Computed values

Compound & Symmetry & Case & Theory & Phonon contribution to the resistivity at 77 K from Ziman's formula with the r2SCAN functional and any spin-orbit coupling (SOC) correction [μΩ-cm] \\
\hline
IrSn & P-62m & spin-orbit: if heavy & the Boltzmann equation for a metal (r2SCAN, scaled by Ziman's formula, with PBEsol's spin-orbit correction) & 1.35 \\
trigonal Th$_3$BiTe$_2$ & #164 & spin-orbit: if heavy & the Boltzmann equation for a metal (r2SCAN, scaled by Ziman's formula, with PBEsol's spin-orbit correction) & 4.55 \\
rhombohedral BiSc$_2$S & #166 & - & the Boltzmann equation for a metal (r2SCAN, scaled by Ziman's formula, with PBEsol's spin-orbit correction) & 8.59 \\
Th2CH2 & P-3m1 & spin-orbit: if heavy & the Boltzmann equation for a metal (r2SCAN, scaled by Ziman's formula, with PBEsol's spin-orbit correction) & 2.31 \\
cubic AlPtGe & #216 & spin-orbit: if heavy & the Boltzmann equation for a metal (r2SCAN, scaled by Ziman's formula, with PBEsol's spin-orbit correction) & 2.30 \\
tetragonal TaBa$_2$O$_4$ & #139 & - & the Boltzmann equation for a metal (r2SCAN, scaled by Ziman's formula, with PBEsol's spin-orbit correction) & 4.44 \\
LiPtAl2 & Fm-3m & spin-orbit: if heavy & the Boltzmann equation for a metal (r2SCAN, scaled by Ziman's formula, with PBEsol's spin-orbit correction) & 0.83 \\
tetragonal Al$_2$ZnHf & #123 & spin-orbit: if heavy & the Boltzmann equation for a metal (r2SCAN, scaled by Ziman's formula, with PBEsol's spin-orbit correction) & 0.80 \\
hexagonal Hf$_3$LiB$_8$ & #191 & spin-orbit: if heavy & the Boltzmann equation for a metal (r2SCAN, scaled by Ziman's formula, with PBEsol's spin-orbit correction) & 1.23 \\
tetragonal Pd$_2$RhTh & #123 & spin-orbit: if heavy & the Boltzmann equation for a metal (r2SCAN, scaled by Ziman's formula, with PBEsol's spin-orbit correction) & 2.50 \\
Co1 Ni1 Pt1 Si6 & Imm2, orthorhombic & spin-orbit: if heavy & the Boltzmann equation for a metal (r2SCAN, scaled by Ziman's formula, with PBEsol's spin-orbit correction) & 1.01 \\
Ta5VRe4 & P4/mmm & spin-orbit: if heavy & the Boltzmann equation for a metal (r2SCAN, scaled by Ziman's formula, with PBEsol's spin-orbit correction) & 0.64 \\
tetragonal Au$_4$Ag$_3$Pd$_5$ & #115 & spin-orbit: if heavy & the Boltzmann equation for a metal (r2SCAN, scaled by Ziman's formula, with PBEsol's spin-orbit correction) & 0.77 \\
tetragonal ThYN$_2$ & #141 & spin-orbit: if heavy & the Boltzmann equation for a metal (r2SCAN, scaled by Ziman's formula, with PBEsol's spin-orbit correction) & 1.06 \\
ScHfPd6 & Fm-3m & spin-orbit: if heavy & the Boltzmann equation for a metal (r2SCAN, scaled by Ziman's formula, with PBEsol's spin-orbit correction) & 0.99 \\
tetragonal ZnLa$_2$Sb$_4$ & #115 & spin-orbit: if heavy & the Boltzmann equation for a metal (r2SCAN, scaled by Ziman's formula, with PBEsol's spin-orbit correction) & 9.08 \\
tetragonal ScGeTe & #129 & spin-orbit: if heavy & the Boltzmann equation for a metal (r2SCAN, scaled by Ziman's formula, with PBEsol's spin-orbit correction) & 6.19 \\
tetragonal AuAg$_6$Li & #123 & spin-orbit: if heavy & the Boltzmann equation for a metal (r2SCAN, scaled by Ziman's formula, with PBEsol's spin-orbit correction) & 0.67 \\
TaNb2Ga2 & P4/mbm & spin-orbit: if heavy & the Boltzmann equation for a metal (r2SCAN, scaled by Ziman's formula, with PBEsol's spin-orbit correction) & 2.80 \\
tetragonal ZnHf$_2$Si$_2$As$_2$ & #115 & spin-orbit: if heavy & the Boltzmann equation for a metal (r2SCAN, scaled by Ziman's formula, with PBEsol's spin-orbit correction) & 2.34 \\
B2 MoTa & - & spin-orbit: if heavy & the Boltzmann equation for a metal (r2SCAN, scaled by Ziman's formula, with PBEsol's spin-orbit correction) & 0.61 \\
trigonal Al$_4$Hf$_4$C$_7$ & #164 & spin-orbit: if heavy & the Boltzmann equation for a metal (r2SCAN, scaled by Ziman's formula, with PBEsol's spin-orbit correction) & 2.34 \\
tetragonal Re$_2$VTa$_2$ & #123 & - & the Boltzmann equation for a metal (r2SCAN, scaled by Ziman's formula, with PBEsol's spin-orbit correction) & 0.68 \\
NiCo2Te4 & Fd-3m & spin-orbit: if heavy & the Boltzmann equation for a metal (r2SCAN, scaled by Ziman's formula, with PBEsol's spin-orbit correction) & 7.11 \\